With r²SCAN-D4//ωB97X-D3(BJ), we obtain for the gas-phase DI process e⁻ + S(NH2)2 → 2e⁻ + H2NS⁺ + NH2 (remark: not checked against measurements) a thermochemical threshold energy at 0 K of 11.25 eV. Calculations on a (001)-oriented rock-salt SrO/BaO superlattice (repeated bilayers of 1 and 1 cation planes, free of stress, P4/mmm symmetry, pseudocubic axes chosen so that a ≤ b) with r²SCAN+rVV10 (remark: not checked against measurements; its symmetry isn't settled) yield a lattice constant a of 5.353 Å, a lattice constant b of 5.353 Å, a lattice constant c of 5.349 Å and a volume per formula unit of 38.32 Å³. With r²SCAN on r²SCAN+rVV10 geometries, we obtain for intact adsorbed HF on α-cristobalite SiO2(101) with 4.9 single silanols per nm² (coverage 0.61 per nm²) a shift of the vacuum level by the adsorbate (relative to the adsorbate-free surface) of 0.06 eV. Calculations on gaseous OsOF2 (name: difluorooxoosmium) with ωB97M-V//ωB97X-D3(BJ) yield a Os 5d share of the orbital emptied by vertical ionization of 82 %, a F 2p share of the orbital emptied by vertical ionization of 18 % and a root-mean-square radius of the orbital emptied by vertical ionization of 1.2 Å.